Calculated properties

Within ωB97M-V//ωB97X-D3(BJ), the SiI₂ + O⁻ channel of DEA to gaseous SiOI₂ (remark: not checked against measurements) is found to have a thermochemical threshold energy at 0 K of 3.94 eV.

the reaction MoCl₂(OH)(g) + e⁻ → MoCl₂(g) + OH⁺(g) + 2e⁻ was studied in ωB97M-V//ωB97X-D3(BJ) (remark: not checked against measurements), where its thermochemical threshold energy at 0 K equals 17.23 eV.

the gas-phase dissociative ionization e⁻ + AlHPh → AlH + Ph⁺ + 2 e⁻ was studied in ωB97M-V//ωB97X-D3(BJ) (remark: not checked against measurements), where its thermochemical threshold energy at 0 K equals 10.35 eV.

Within r²SCAN-D4//ωB97X-D3(BJ), the gas-phase dissociative electron attachment e⁻ + iPrNH2 → CH3CHNH2 + CH3⁻ (parent molecule: isopropylamine) (remark: not checked against measurements) is found to have a thermochemical threshold energy at 0 K of 3.23 eV.

Within B2GP-PLYP-D3(BJ)//ωB97X-D3(BJ), the PH + F⁻ channel of DEA to gaseous PHF (remark: not checked against measurements) is found to have a thermochemical threshold energy at 0 K of 1.28 eV.

Within r²SCAN-D4//ωB97X-D3(BJ), the gas-phase dissociative electron attachment e⁻ + Sn(iPr)(NMe2) → Sn(iPr)⁻ + NMe2 (remark: not checked against measurements) is found to have a thermochemical threshold energy at 0 K of 1.39 eV.

the gas-phase dissociative electron attachment e⁻ + TeMe(CF3) → TeMe + CF3⁻ was studied in r²SCAN-D4//ωB97X-D3(BJ) (remark: not checked against measurements), where its thermochemical threshold energy at 0 K equals 0.59 eV.

Within B2GP-PLYP-D3(BJ)//ωB97X-D3(BJ), the gas-phase dissociative electron attachment e⁻ + Ir(MeCp)(C4H6) → Ir(C4H6)⁻ + MeCp (ligand: butadiene) (remark: not checked against measurements) is found to have a thermochemical threshold energy at 0 K of 4.56 eV.

the gas-phase dissociative electron attachment e⁻ + Zr(vinyl)(OMe)3 → Zr(OMe)3⁻ + C2H3 was studied in PBE0-D3(BJ)//ωB97X-D3(BJ) (remark: not checked against measurements), where its thermochemical threshold energy at 0 K equals 3.11 eV.

SiBrI⁻ formation by electron attachment to gas-phase SiBrI₂ with loss of a neutral iodine atom was studied in r²SCAN-D4//ωB97X-D3(BJ) (remark: not checked against measurements), where its thermochemical threshold energy at 0 K equals 0.01 eV.

Within PBE0-D3(BJ)//ωB97X-D3(BJ), the gas-phase dissociative ionization e⁻ + GeMeCl → GeCl + CH3⁺ + 2 e⁻ (remark: not checked against measurements) is found to have a thermochemical threshold energy at 0 K of 12.65 eV.

Within CCSD(T)//ωB97X-D3(BJ), the gas-phase ion-pair formation e⁻ + BMe2(NCO) → BMe2⁺ + NCO⁻ + e⁻ (remark: not checked against measurements) is found to have a thermochemical threshold energy at 0 K of 8.35 eV.